First-principles data

## geikielite (magnesium metatitanate), +2% isotropic strain within the (11-20) plane
HSE06 results
calculated band gap: 5.1 eV
lab value: unstrained MgTiO3 (R-3): band gap = 3.7 eV (298 K)

## Cu2CdSiSe2Te2 (C2)
HSE06 results
calculated band gap: 1.4 eV

## ZrO (P4/nmm)
HSE06 results
calculated band gap: 0.0 eV

## ordered Sn0.5Ge0.5O2 (Pmmm), +4.5% strain applied along the [100] axis
DD-r2SCANH results
calculated band gap: 3.4 eV

## Ca4NSbTe (Cmcm)
r2SCAN results
calculated band gap: 1.0 eV

## lead zinc selenide Pb2ZnSe3 (Cc)
HSE06 results
calculated band gap: 1.3 eV

## Cl3Li7O2 (I4/mmm), P = 3 GPa
PBEsol results
calculated band gap: 5.2 eV

## sodium rubidium thallium bromide NaRb2TlBr6 (R-3), with the lattice vectors of NaRb2TlCl6
HSE06 results
calculated band gap: 2.5 eV